Computed values

When Ba₃As₄O₁₂ in No. 229 is calculated with r2SCAN, the theoretical density is 6.31 g/cm3, the ΔE vs. competing phases is 448 meV atom⁻¹, the crystal binding energy relative to isolated atoms is 4.42 eV/atom and the N(EF) is 0.07 per eV per atom.
We ran r2SCAN+rVV10 on CdClF in No. 129 and found that its average volume per atom is 16.4 Å3/atom.